{"formula": "BiSbSe3", "sg": "R3m", "xc": "PBE", "remark": "doubtful: it includes the strain energy of another functional's geometry", "formation energy from the elements [eV per atom]": -0.30}
{"formula": "Al3 Ga2 In1 P6", "sg": "Cm", "xc": "PBEsol", "hole effective mass (harmonic mean over directions) [m_e]": 0.267}
{"formula": "TlSe-type TlInTe2", "xc": "PW91", "remark": "doubtful: it includes the strain energy of another functional's geometry", "formation energy from the elements [eV per atom]": -0.32}
{"formula": "S2 Se2 Ta1 Ti1", "sg": "C2/m", "case": "sheet, 1 layer thick", "xc": "PBE", "remark": "doubtful: it includes the strain energy of another functional's geometry", "formation energy from the elements [eV per atom]": -1.12}
{"formula": "B1 In1 P2", "sg": "R3m", "case": "-1% biaxial strain in the (0001) plane, indexed on the ordered cell", "xc": "PBE", "a-axis lattice constant [Å]": 3.646, "cell parameter along the c axis [Å]": 19.01}
{"formula": "Cu3TaTe3Se", "sg": "R3m", "xc": "PBEsol", "volume per atom [Å3/atom]": 24.4}
{"formula": "I1 In1", "sg": "Cmcm", "xc": "PBE", "formation energy from the elements [eV per atom]": -0.65, "expt.": "formation enthalpy = -27.8 kcal/mol (298 K)"}
{"formula": "AlInGa2Zn2O8", "sg": "Pm", "xc": "MACE-MPA-0 (machine-learned potential)", "formation energy from the elements [eV per atom]": -1.99}
{"formula": "ordered WS0.75Se1.25", "sg": "P3m1", "case": "arsenic on the selenium site (site 3 of 5), 1 of 15 replaced", "xc": "rev-vdW-DF2", "remark": "doubtful", "net spin magnetisation per cell [μ_B]": 0.182, "maximum local spin moment [μ_B]": 0.025}
{"formula": "C1 Hf2 N2 Zr1", "sg": "I4mm", "xc": "PBEsol", "lowest q = 0 optical phonon frequency ν_opt (minus sign if imaginary) [1/cm]": 136.2}
{"formula": "hexagonal CsCdBr3", "case": "(10-10) surface, film thickness 6.6 Å", "xc": "PBE0@PBE", "ionisation energy [eV]": 6.94}
{"formula": "ordered Ge0.4Si0.6", "sg": "C2/m", "case": "(001) surface, film thickness: 16.0 Å, termination: H", "xc": "AM05", "CBM depth below vacuum [eV]": 3.60}
{"formula": "Nb1 Sb1 Se4", "sg": "P2/m", "case": "sheet, 1 layer thick", "xc": "PET-OMat-S (machine-learned potential)", "remark": "doubtful: it includes the strain energy of another functional's geometry", "formation energy from the elements [eV per atom]": -0.48}
{"formula": "ordered ZnS0.5Se0.5", "sg": "P3m1", "case": "(11-20) surface, film thickness 5.9 Å", "xc": "LDA", "ionisation energy [eV]": 6.10}
{"formula": "ordered ZnS0.8Se0.2", "sg": "Imm2", "xc": "r2SCAN", "formation energy from the elements [eV per atom]": -0.95}
{"formula": "ordered Mg0.5Zn0.5Se", "sg": "P3m1", "case": "(11-20) surface, film thickness 8.2 Å", "xc": "SevenNet-l3i5 (machine-learned potential)", "surface energy [J/m2]": 0.36}